DFT results

formula  system  functional  remark  C 1s binding energy (referenced to the vacuum level of the adsorbate-free surface, calibrated to one measured line) [eV]
trimethylsilylated α-cristobalite SiO₂(101) (2.4 OSiMe3/nm², 2.4 OH/nm²)  C atom (in C2H4O; bonded to H, O and C, and to C of the surface) of reacted MeCHO (turned into C3H7O (with CH3 from the slab, on Si)), coverage 0.61 per nm²  HSE06 ΔSCF on r2SCAN+rVV10 geometries  its lab check passed, but had no case like this; one of several forms of this termination; other products may be lower  291.69